With DFT (PBEsol), we obtain for BaPbO2 in P4/mmm (on the lattice of BaCaO2) a bulk elastic modulus of 121 GPa.
Calculations on Co6Ag2FeNi in Amm2 with GAM yield a net spin moment of 1.38 μ_B/atom.
With HSEsol, we obtain for C7F5N in Pc (remark: doubtful) a CBM effective mass of 7.96 m₀.
Calculations on Cu4Al in P2_13 (+2% biaxial strain in the (110) plane) with DFT (PBEsol) yield a strain energy of 6.333 meV/atom and an average in-plane stress (tensile positive) of 4.121 GPa.
With HSE12s+SOC, we obtain for ScAsSb in P4/nmm (remark: doubtful) a near-Fermi-level density of states (DOS, window half-width ≈ 0.2 eV) of 0.568 states/eV per atom.
With DFT (LDA), we obtain for Au2NiSn in R3m a computed E_gap of 0.00 eV.
With r2SCAN+rVV10, we obtain for ordered Mo0.75W0.25Te2 in Imm2 a unit-cell edge length a of 3.547 Å, a b of 28.42 Å, a c of 6.143 Å, a crystal density of 8.007 g/cc, an average nearest-neighbour interatomic distance of 2.724 Å and a minimum first-shell coordination distance d_min of W of 2.723 Å.
With PET-OMAD-S (machine-learned potential), we obtain for In2Ga2N3As in R3m (remark: without LO-TO splitting) a highest phonon wavenumber at q = 0 (without LO–TO splitting) of 620 1/cm.
Calculations on SiP in P63mc with OFR2 (remark: doubtful: it includes the strain energy of another functional's geometry) yield a ΔE relative to Cmc21 of 216.1 meV/atom.
Calculations on Hf3AlN in Cmcm with DFT (r2SCAN) yield a Debye temperature from elastic wave velocities of 395.2 K.
With sX-LDA, we obtain for Zn4Te2SSe in Cm a CBM effective mass of 0.17 m₀.
Calculations on cubic tungstic oxide (at 20 GPa) with MN12-SX yield a computed direct band gap of 3.342 eV. When WO3 (P21/c) at ambient pressure is measured, the smallest direct gap is 3.5 eV (direct optical gap, photoelectrochemical).